{"formula": "ZrTaCa2O6", "sg": "R3, #146", "xc": "MS-PBEl", "remark": "doubtful: it includes the strain energy of another functional's geometry", "formation enthalpy [eV/atom]": -2.97}
{"formula": "Ga2InNAs2", "sg": "P3m1", "xc": "HSE06 hybrid DFT", "density of electronic states g(E) within roughly 0.4 eV on either side of the Fermi level [states/eV per atom]": 0.085}
{"formula": "Cd9Li", "sg": "Pmmm", "xc": "DFT (PBEsol)", "density of electronic states g(E) within roughly 0.2 eV on either side of the Fermi level [states/eV per atom]": 0.323}
{"formula": "AgZrMg2", "sg": "I4/mmm, #139", "xc": "HSE06 hybrid DFT", "density of electronic states g(E) within roughly 0.2 eV on either side of the Fermi level [states/eV per atom]": 0.353}